Calculated properties

Formula & Symmetry & Functional & Remark & Formation energy from the elements [eV atom⁻¹] \\
\hline
tetragonal SrPbZr2O6 & I4mm, #107 & MACE-MPA-0 (machine-learned potential) & - & -2.97 \\
Li2NiCr3O8 & R-3m & PBE+U & - & -2.03 \\
Li8SrMgB4O12 & P2/m & MACE-MPA-0 (machine-learned potential) & - & -2.52 \\
HfMoN2 & P-6m2 & revPBE & doubtful: it includes the strain energy of another functional's geometry & -0.85 \\
trigonal HfTiSO & P3m1, #156 & PBE & doubtful: it includes the strain energy of another functional's geometry & -1.75 \\
trigonal Cs2ZrWCl6 & P-3m1, #164 & MACE-MPA-0 (machine-learned potential) & doubtful: it relaxed to a cell whose proportions differ from the given one's by over 8% & -1.39 \\
SnZrMoSe6 & P3m1 & PBEsol & doubtful: it includes the strain energy of another functional's geometry & -0.64 \\
rhombohedral TaSi4C5 & R3m, #160 & PET-OMat-S (machine-learned potential) & - & -0.11 \\
orthorhombic Sc5Ni4Si6 & Immm, #71 & PBE & - & -0.86 \\
trigonal Na2PO8I & P3, #143 & LDA & doubtful: it includes the strain energy of another functional's geometry & -1.08 \\
rhombohedral ordered NiAsS1.5Se1.5 & R3, #146 & LDA & doubtful: it includes the strain energy of another functional's geometry & -0.16 \\
orthorhombic RuCoPtNi & Pmmm, #47 & rev-vdW-DF2 & doubtful: it includes the strain energy of another functional's geometry & 0.10 \\